First-principles data

Q: What does DFT (r2SCAN) give for a substitutional barium impurity at the lanthanum site (13-fold site) in La6CoTe2 in P31m, no. 157 (1 out of 18)?
A: The density of states within about 0.4 eV of the Fermi level is 1.026 states/eV per atom.

Task: estimate the DFT-PBEsol result for ScPdSi in P31m.
Answer: density of states within about 0.4 eV of the Fermi level 0.534 states/eV per atom